Calculated properties

We ran r²SCAN on a N interstitial adjacent to a N interstitial in m-HfO₂ (-2 charge state, on the oxygen site with 3 hafnium neighbors between 2.04 and 2.14 Å) (remark: such values missed their lab check, which had only other elements) and found that its initial-state Hf 4f binding-energy shift from the perfect crystal (one atom 1.9 Å from the defect's centre) is -0.28 eV, its initial-state Hf 4f binding-energy shift from the perfect crystal (one atom 2.0 Å from the defect's centre) is -0.14 eV, its initial-state Hf 4f binding-energy shift from the perfect crystal (one atom 2.3 Å from the defect's centre) is -0.35 eV, its initial-state Hf 4f binding-energy shift from the perfect crystal (one atom 3.2 Å from the defect's centre) is -0.44 eV and its initial-state Hf 4f binding-energy shift from the perfect crystal (one atom 3.3 Å from the defect's centre) is -0.54 eV.